First-principles data

niobium oxynitride(1 0 0) (space group Pca2$_{1}$) by r2SCAN+rVV10 => VBM depth below vacuum 7.16 eV
ZrRbCsTe$_{3}$(1 0 0) (space group Pbcm) by DFT-r2SCAN => VBM depth below vacuum 3.38 eV